Calculated properties

antimony(III) selenide(201) (space group C2/m), outermost layer Se, subsurface Se and Sb by r2SCAN+rVV10 -> surface energy 0.26 J/m²
Sr2MgH6 (strontium magnesium hydride) (space group P-3m1), La atom occupying a Sr lattice site, in equilibrium with the phases into which the crystal would decompose by r2SCAN with HSE06 band edges (remark: further charges may be stable) -> formation energy with Fermi level at valence band top (charge +1) -2.28 eV, formation energy with Fermi level at valence band top (charge -1) 5.07 eV
Tb3Cu3Sb4 (space group I-43d), O on Sb's site by r2SCAN with HSE06 band edges -> unpaired electrons (charge +1) 0.00, unpaired electrons (charge 0) 1
La3AlO6 (lanthanum aluminum oxide) (space group Cmc2_1), Si atom occupying an Al lattice site, in the growth that favours it most by r2SCAN with HSE06 band edges (remark: further charges may be stable) -> formation energy with Fermi level at valence band top (charge +1) -4.09 eV
intermetallic NbPt2Zn(101) (space group P4/mmm), outermost layer half a plane of Zn, subsurface Pt by r²SCAN -> tensile surface stress averaged over directions 3.8 N/m
Li2MgBr4 (lithium magnesium bromide) (space group Cmmm), (201)-oriented surface, outermost layer Li2MgBr4, subsurface Li2MgBr4 by r²SCAN -> outer atoms move out from slab middle (Mg) -0.24 Å, outer atoms move out from slab middle (Li) -0.16 Å
Sr3CaRhO6 (strontium calcium rhodium oxide) (space group R-3c), (02-21)-oriented surface, outermost layer O, subsurface SrCaO (out of SrCaO2) and O, from the bulk band edges by r²SCAN -> ionization potential 3.42 eV
Cu3PSe3S (space group Cm), As on Se's site, site 2a at 0.16 0 0.76 by r2SCAN with HSE06 band edges -> unpaired electrons (charge 0) 1, unpaired electrons (charge -1) 0.00
GeMoO4 (space group I41md), (101) surface, ending in O over MoO2 and, on the other side, ending in Ge over O by r²SCAN -> mean surface energy 0.92 J/m², mean tensile surface stress averaged over directions 1.1 N/m
intermetallic Mg2PdGa2(010) (space group C2/m), outermost layer Mg2PdGa2, subsurface Mg2PdGa2 by r²SCAN -> surface energy 1.04 J/m²
NaLi3Ge2 (sodium lithium germanide) (space group Pnma), (001)-oriented surface, outermost layer Li, subsurface Li and, on the other side, outermost layer Na, subsurface Ge by r²SCAN -> mean surface energy 0.70 J/m², mean tensile surface stress averaged over directions 0.1 N/m
Mo2N (space group Pbcn), (010) surface, ending in N over 2 Mo by r²SCAN -> surface energy 2.59 J/m²